Calculated properties

The (100) facet of Au4Pd3Y (I4/mmm) (10.2-Å-thick slab) was studied in PBEsol, where its E_vac − E_F equals 4.62 eV.
Within r2SCAN+D3(BJ)+SOC, the (110) surface of Ca2Pd6Sb (C2/m) (9.7 Å film) is found to have an E_vac − E_F of 3.28 eV.
Within r²SCAN, the (11-20) surface of FeCo5Pd2 (P3m1) (3.8 Å film) is found to have an E_vac − E_F of 4.48 eV.
Within r²SCAN, a film with its surfaces parallel to the (110) planes of Zn2RuHf3 (thickness ≈ 9 Å, Co substituted for the outermost Ru) is found to have an E_vac − E_F of 4.27 eV.